Calculated properties

Si on C's site near the interface of SiO2 on the polar faces of 4H-SiC, 0.4 Å into the 4H-SiC from interface 2, the C face, (000-1), of 4H-SiC against SiO2, at a site bonded to 4 Si by HSE06 hybrid DFT (remark: one site in one model; one charge is only metastable; this method missed its lab check) → vertical transition level for charge -1 to 0 above the VBM of 4H-SiC 2.25 eV, Franck-Condon relaxation energy in charge state 0 after the vertical transition from -1 2.44 eV, mass-weighted displacement ΔQ between charge states 0 and -1 4.9 amu^½ Å